crystal & symmetry & functional & remark & result \\
\hline
gas-phase reaction HfCl2(OH)2 → HfCl2(OH) + OH & - & ωB97M(2)//PBE0-D3(BJ) & not checked against measurements & bond dissociation enthalpy at 298 K 550.4 kJ/mol \\
Ni$_2$LuGe$_2$ & I4/mmm & DFT (PBEsol) & not checked against measurements & product ρλ of resistivity and mean free path (constant mean free path, along a) 12.1 ×10⁻¹⁶ Ω m²; product ρλ of resistivity and mean free path (constant mean free path, along c) 8.17 ×10⁻¹⁶ Ω m²; product ρλ of resistivity and mean free path (constant mean free path, averaged over directions) 10.4 ×10⁻¹⁶ Ω m² \\